DFT results

Zr<sub>2</sub>V<sub>3</sub>Ir intermetallic (R-3m), Pt at the Ir position, dopant: Pt, 12.5% / DFT (r2SCAN) (remark: doubtful: the average over energy may be far from the value at the Fermi level itself, and can even change the other way) / DOS near E<sub>F</sub> (about ±0.4 eV): 0.773 states/eV per atom
2H-tantalum disulfide, Bi at the Ta position, dopant: Bi, 25% / optB88-vdW / DOS near E<sub>F</sub> (about ±0.4 eV): 0.675 states/eV per atom
Mn<sub>2</sub>AgAl<sub>3</sub> intermetallic (P4/mmm) / DFT (r2SCAN) / volume per atom: 14 Å^3/atom
SrRu<sub>2</sub>SiP (I4mm), neutral Sr monovacancy, 25-atom supercell / DFT (r2SCAN) / average outward breathing displacement of the defect's nearest neighbours: -0.010 angstrom / maximum host-atom displacement: 0.037 angstrom
rubidium barium bromide (RbBaBr<sub>3</sub>) (Pmmn), (1 0 0) facet, 12.2 Å thick layer / HSE12s / theoretical lowest direct bandgap: 5.091 eV
RuNi8 (I4/mmm), neutral Ru-on-Ni antisite (next to 11 Ni and 1 Ru), 27-atom cell / DFT (LDA) / DOS near E<sub>F</sub> (about ±0.4 eV): 1.623 states/eV per atom / spin polarization ratio near the Fermi energy: -18.49 % / largest atomic spin magnetic moment: 0.740 μ_B
VWSn intermetallic (I4/mmm), (1 1 0) facet, 4.5 Å thick layer / DFT (PBEsol) / magnetic moment: 0.3 μ_B/atom
ScAlCl6 (R3), sheet, 2 layers / hybrid DFT (HSE06) / theoretical lowest direct bandgap: 5.362 eV